Computed values

According to r²SCAN with spin-orbit coupling, zinc blende BiIn has a signed inversion gap at the r2SCAN level (positive if normal, negative if inverted) of -2.12 eV.
According to r²SCAN with spin-orbit coupling, strontium platinum boride (Sr<sub>2</sub>PtB<sub>10</sub>) in Pbam has a signed inversion gap at the r2SCAN level (positive if normal, negative if inverted) of 0.22 eV.
According to r²SCAN with spin-orbit coupling, alpha-BaZn2As2 in Pnma has a signed inversion gap at the r2SCAN level (positive if normal, negative if inverted) of 1.12 eV.
At the r²SCAN with spin-orbit coupling level, Na2TlBi in Fm-3m shows a signed inversion gap at the r2SCAN level (positive if normal, negative if inverted) of -0.16 eV.